Computed values

Calculations on bis(2,4-dimethylpentadienyl)ruthenium adsorbed on methyl-functionalized amorphous SiO2 (model of SiOCH) with 2.8 Si-CH3/nm² and 1.4 OH/nm² (A = 1.45 nm² per cell) with transition-state theory on r2SCAN+rVV10 (remark: not checked against measurements; one patch of a glass that a learned potential made; the slab may have a lower form) yield a kB T² d ln k_des/dT for molecular desorption at 250 °C of 0.80 eV, a log10 of the pre-exponential factor for molecular desorption in s⁻¹ at 250 °C of 18.1, a decadic logarithm of the molecular desorption rate constant in s⁻¹ at 150 °C of 8.6, a decadic logarithm of the molecular desorption rate constant in s⁻¹ at 250 °C of 10.4, a decadic logarithm of the molecular desorption rate constant in s⁻¹ at 350 °C of 11.6 and a decadic logarithm of the molecular desorption rate constant in s⁻¹ at 450 °C of 12.5.
With HISS, we obtain for a Si dangling bond bonded to three C atoms near the interface between nitrided SiO2 and the polar faces of 4H-SiC (0.7 Å into the 4H-SiC from interface 1, the Si face, (0001), of 4H-SiC against nitrided SiO2, total charge 0, reaction: Si• + H2 → Si-H + H) (remark: one path at one site in one model; the same calculation in HSE06 missed its lab check) a forward energy barrier of 0.59 eV.
With HSE06, we obtain for a Sn atom occupying a Zr lattice site (SnZr) in m-ZrO2 (charge +1, spin 1/2, about C1 symmetry, nucleus: Zr with 7 O at 2.04 to 2.25 Å, 2.22 Å from the atom with the most spin) a ⁹¹Zr quadrupole coupling constant CQ of -17.8 MHz, an electric field gradient asymmetry parameter of 0.89, a site spin magnetisation (Voronoi-cell integration) of -0.012 electrons, a site-projected net spin of s character (PAW sphere) of -0.002 electrons, a p-projected spin magnetization within the atom's PAW sphere of -0.001 electrons and a d-orbital spin population in the atom's PAW sphere of -0.009 electrons.
Calculations on Ni at a substitutional site (NiTa) in Ta (Im-3m, cubic) with r2SCAN + defect scattering theory yield a dilute-limit defect resistivity per at.% of 3.58 μΩ cm per at.%.
Calculations on a Se vacancy with added 2 H near the interface of amorphous HfO2 on monolayer WSe2 (1.6 Å into the monolayer WSe2 from interface 1) with HSE06+D3(BJ) (remark: one site in one model; not checked against measurements) yield a passivation reaction energy (negative if exothermic) exchanging atoms with H2 molecules (Fermi level at mid-gap of monolayer WSe2) of -0.81 eV.
Calculations on CoI(CO)⁻ formation through loss of neutral CO in DEA to gaseous CoI(CO)2 with B2GP-PLYP-D3(BJ)//ωB97X-D3(BJ) (remark: not checked against measurements) yield a 0 K thermochemical threshold energy of -0.42 eV.
Calculations on the reaction [C2H5O]* + Mo(cht)(CO)3 → [C2H5O]Mo(cht)(CO)2* + CO (Mo(cht)(CO)3 = tricarbonyl(cycloheptatriene)molybdenum) at a full inhibitor layer of ethanol (bound by EtOH + OH* → C2H5O* + H2O; 5.4 per nm²) on a-Al2O3 (7.2 OH/nm²) (A = 1.11 nm² per cell) with r2SCAN+rVV10 (remark: a spectator ligand has slipped on or left its metal; an unconfirmed saddle; one patch of a glass that a learned potential made; the slab has a lower form) yield a reacting Mo···O separation at the transition state of 2.24 angstrom and a reacting Mo···C separation at the transition state of 2.96 angstrom.
Calculations on P substituting for Al at the Σ3 (111)[1-10] symmetric tilt grain boundary in CsCl-type RuAl (one solute atom per 0.62 nm²) with RPBE (remark: not checked against measurements; the fracture surfaces are metastable) yield a solute-induced change in the work of separation per solute atom in the Rice-Wang model, lowest-energy site on either fracture surface (negative = embrittling) of -0.98 eV.
With r²SCAN, we obtain for YNi4B (P6/mmm, hexagonal) (remark: not checked against measurements) an area fraction of open FS sheets of 91 %, a fraction of the total Fermi surface area in closed hole pockets of 4 % and a contribution of closed electron sheets to the total Fermi surface area of 4 %.
With RPBE, we obtain for In on Co's site at the basal ⟨a⟩ edge dislocation in Co (P63/mmc) (Burgers vector 1/3⟨11-20⟩, line along ⟨1-100⟩, glide plane (0001), one defect per 8.7 Å of line) an In nearest-neighbour distance in bulk of 2.61 angstrom, a Löwdin atomic charge on In (bulk) of -1.11 e and a Hirshfeld magnetic moment of In in the bulk of 0.11 Bohr magnetons.
With r2SCAN+rVV10, we obtain for the reaction N-AlCl2* + NH3 → N-AlCl(NH2)* + HCl (co-reactant's ligand exchange; following N-H* + AlCl3 → N-AlCl2* + HCl; the grafted Al is bonded to one N and two NH2 of the surface) on (0001) surface of β-Si3N4 covered by 6.0 NH2 and 6.0 NH per nm² (A = 1.50 nm² per surface cell) a zero-point correction to the activation barrier (from an intermediate) of -0.01 eV, a zero-point energy correction to the transition-state energy relative to the separated reactants of 0.07 eV, a ZPE(adsorbed state before reaction) − ZPE(separated reactants) of 0.07 eV and a difference in zero-point energy between the separated products and the separated reactants (products minus reactants) of -0.11 eV.
With a collision-limit estimate on CCSD(T)//PBE0-D3(BJ), we obtain for the gas-phase reaction WCl5(NHMe) → WCl5 + NHMe (remark: not checked against measurements; spin-orbit coupling is treated only roughly) a log10 of an upper bound on the high-pressure rate constant in s⁻¹ at 200 °C of -6.3, a log10 of an upper bound on the high-pressure rate constant in s⁻¹ at 300 °C of -2.0 and a log10 of an upper bound on the high-pressure rate constant in s⁻¹ at 400 °C of 1.0.
Calculations on bis(cyclopentadienyl)cobalt adsorbed on bare Ru(0001) slab (A = 1.01 nm² per cell) with r2SCAN+rVV10 yield a molecular adsorption energy (negative if bound) of -1.92 eV.
With optB88-vdW//rev-vdW-DF2, we obtain for adsorbed O atom on O-precovered Mo(110), precoverage 4.6 × 10¹⁴ cm⁻² (in-plane cell area 1.75 nm²) (remark: the same calculation in rev-vdW-DF2 missed its lab check on clean surfaces; the clean surface's cell may differ in width) an E_ads − E_ads(clean surface), positive if weaker of 0.19 eV.
Calculations on the gas-phase reaction ZrMe(OMe)3 → ZrMe(OMe)2 + OMe with CCSD(T)//PBE0-D3(BJ) (remark: not checked against measurements) yield a bond dissociation enthalpy at 298 K of 498.9 kJ/mol.
With rev-vdW-DF2//r2SCAN+rVV10, we obtain for the reaction SiH3CH3(g) → SiH2CH3* + H* (dissociative adsorption) at the two atoms of one dimer (bare Ge and bare Ge) on clean Si0.5Ge0.5(001)-(2×1) strained to Si (−2.0%) (A = 2.36 nm² per surface cell) (remark: r2SCAN+rVV10 missed its lab check on barriers; one random arrangement of the alloy) an energy barrier measured from the adsorbed state of 0.68 eV, a ΔETS with reactants at infinite separation as reference of 0.25 eV, a backward reaction barrier of 1.50 eV and an overall energy barrier (largest rise from any state to a later one) of 0.68 eV.